First-principles data

[r2SCAN+rVV10] slab model of the tetragonal ZrO2 (101) surface (P42/nmc, free-standing, 5 cation layers), orientation given for a 3.6 × 3.6 × 5.2 Å bulk cell, each surface carrying 3 adsorbed NH3 per 45 Å² (remark: not checked against measurements): surface stress along the cell's 7.19 Å edge (positive if tensile) = 0.13 N/m, magnitude of the shear surface stress along the cell's 7.19 Å edge = 1.25 N/m